Within r²SCAN, InGaPSb [P4mm] is found to have a volume of 25 Å³/atom.